First-principles data

Within r2SCAN+rVV10, ZrNb3Se8 (R-3m) is found to have an atomic volume of 23.5 Å³ per atom. Within DFT-PBEsol, trigonal intermetallic MnCo3Ga2 (P-3m1, trigonal) (ε = +2.4% along [1-100], all other strain components zero) is found to have a total magnetic moment per atom of 0.73 Bohr magnetons per atom. BaCa2Sn (Cmcm) was studied in DFT-r2SCAN, where its bulk modulus B equals 22 GPa. Cs2La2Bi2S (I4/mmm) was studied in BLYP, where its density of states within about 0.2 eV of the Fermi energy equals 0.519 states/eV per atom. tetragonal intermetallic Sr5La (P4/mmm, tetragonal) was studied in DFT-PBEsol, where its c33 equals 19.50 GPa, its c44 equals 13.49 GPa, its Poisson's ratio νH in the Hill approximation equals 0.275, its longitudinal wave speed cL in a polycrystal equals 2.734 km s⁻¹, its speed of sound (shear waves, polycrystal) equals 1.524 km s⁻¹ and its Debye temperature derived from elastic moduli equals 138.9 K. C5H12Cl2N4OZn (P-1) (at 6 GPa) was studied in optB88-vdW+U, where its direction-averaged hole mass mh (harmonic mean) equals 4.295 m₀. Within DFT-r2SCAN, tetragonal strontium ruthenium selenide (Sr3Ru2Se7) (I4/mmm, tetragonal) is found to have a unit-cell parameter a of 4.669 Å, a lattice parameter c of 27.20 Å, a calculated density of 5.701 g cm⁻³ and an avg. NN distance rNN of 2.689 Å. Within HISS, tetragonal chromium boride (Cr5B3) (I4/mcm, tetragonal) (+0.75% (001) biaxial strain) is found to have a density of states within about 0.4 eV of the Fermi energy of 0.435 states/eV per atom, an energy difference ΔE with respect to the unstrained lattice of 2.105 meV per atom and a half-trace of the in-plane stress tensor (compression negative) of 5.200 GPa.